DFT results

Calculations on gas-phase protolytic ligand exchange between Ti(CH3)Cl3 and HN(CH3)2 forming Ti(N(CH3)2)Cl3 and CH4 with r²SCAN-D4//ωB97X-D3(BJ) (remark: the same calculation in ωB97M-V missed its lab check on activation energies) yield a Δ‡H at 298 K (singlet PES, referenced to separated reactants) of 32.7 kJ/mol.